Simulation summary

Formula  Symmetry  Method  Result
SnAuMg$_2$La  I4mm  r²SCAN  plasma energy 3.5 eV; root mean square Fermi speed 0.53 ×10⁶ m/s; states of both spins at Fermi level 0.41 per eV per atom; electron phonon coupling lambda 0.35; transport electron phonon coupling 0.32; phonon energy below which half of the transport coupling lies 8.7 meV
MoW$_2$V  F$\bar{4}$3m  r²SCAN  plasma energy 7.1 eV; root mean square Fermi speed 0.84 ×10⁶ m/s; coupling weighted logarithmic mean phonon energy 23 meV; coupling weighted root mean square phonon energy 26 meV; lambda times mean square phonon energy 130 meV²; phonon energy below which half of lambda lies 23 meV
B2 YRh  Pm-3m  r²SCAN  plasma energy 4.6 eV; root mean square Fermi speed 0.59 ×10⁶ m/s; coupling weighted logarithmic mean phonon energy 11 meV; coupling weighted root mean square phonon energy 15 meV; lambda times mean square phonon energy 23 meV²; phonon energy below which half of lambda lies 12 meV
In$_2$Ni$_2$La  C2/m  r²SCAN  plasma energy 4.0 eV; root mean square Fermi speed 0.48 ×10⁶ m/s; coupling weighted logarithmic mean phonon energy 11 meV; coupling weighted root mean square phonon energy 14 meV; lambda times mean square phonon energy 67 meV²; phonon energy below which half of lambda lies 11 meV
Ir$_2$Mg  P6$_3$/mmc  r²SCAN  plasma energy 4.6 eV; root mean square Fermi speed 0.41 ×10⁶ m/s; states of both spins at Fermi level 0.77 per eV per atom; electron phonon coupling lambda 0.65; transport electron phonon coupling 0.71; phonon energy below which half of the transport coupling lies 13 meV
CaGe$_3$  I4/mmm  r²SCAN  plasma energy 4.8 eV; root mean square Fermi speed 0.72 ×10⁶ m/s; coupling weighted logarithmic mean phonon energy 11 meV; coupling weighted root mean square phonon energy 13 meV; lambda times mean square phonon energy 170 meV²; phonon energy below which half of lambda lies 10 meV
Ni$_4$Pr$_3$Ge$_4$  Immm  r²SCAN  plasma energy (a) 3.8 eV; plasma energy (b) 3.8 eV; plasma energy (c) 2.9 eV
ScGe2  I41/amd  r²SCAN  plasma energy 5.1 eV; root mean square Fermi speed 0.68 ×10⁶ m/s; states of both spins at Fermi level 0.39 per eV per atom; electron phonon coupling lambda 0.53; transport electron phonon coupling 0.55; phonon energy below which half of the transport coupling lies 17 meV